Calculated properties

solid Zr(C15H39N4Si3)(NHtBu) (C15H39N4Si3 has SMILES C[Si](C)(C)[N-]CCN(CC[N-][Si](C)(C)C)CC[N-][Si](C)(C)C), molecular crystal, space group Cc, 2 formula units per primitive cell, an ordered model of a disordered crystal by rev-vdW-DF2 → mean Zr-N bond length 2.200 Å, shortest intermolecular H-H contact 2.08 Å, shortest intermolecular C-H contact 2.88 Å, shortest intermolecular C-C contact 3.60 Å
solid Zr(C13H14Si)(NMe2)2 (C13H14Si has SMILES c1c[cH-]c([Si]2(c3cc[cH-]c3)CCC2)c1), P-1 phase, molecular solid, 2 formula units in each primitive cell by rev-vdW-DF2 → mean Zr-N bond length 2.100 Å, mean Zr-C bond length 2.581 Å, shortest intermolecular C-H contact 2.71 Å, shortest intermolecular H-H contact 2.19 Å, shortest intermolecular C-C contact 3.36 Å